Computed values

Compound; Symmetry; Case; Functional; Remark; Result
CoNi2Cu; P4/mmm, #123; at the lattice parameters of CoPt2Cu; DFT (PBEsol); without LO-TO splitting; highest zone-center phonon frequency 194 cm-1
KRb3In4Pb2Sn2; I4mm, #107; -; r2SCAN meta-GGA; -; "density 5.394 g/cm³; mean distance to the nearest neighbour 3.269 Å; lattice constant a 6.984 Å; lattice constant c 17.76 Å; mean distance from Rb to its 9 nearest neighbours 3.832 Å; mean distance from K to its 9 nearest neighbours 3.757 Å"
NbCuZn; P-6m2, #187; at the lattice parameters of NbIrZn; r2SCAN meta-GGA; -; calculated band gap 0.00 eV
Ni2AgIn; P4/mmm, #123; -; SCAN; -; formation energy 0.05 eV/atom
Nb3TiC4; Cmmm, #65; -; DFT (PBEsol); -; phonon-limited resistivity at 300 K 18.0 μΩ cm
RhPSe; P213, #198; -; DFT (PBEsol); -; "lowest optical phonon at the zone centre (negative if imaginary) 141.6 cm⁻¹; mean lattice thermal conductivity at 300 K 37.81 W/(m K); mean lattice thermal conductivity at 300 K with a single isotope of each element 39.72 W/(m K)"
BaSn3Te4; Cmmm, #65; -; PET-MAD-S 1.6 (machine-learned potential); -; formation energy -0.70 eV/atom
TlInZnSiTe4; I222, #23; -; BEEF-vdW; -; calculated band gap 0.41 eV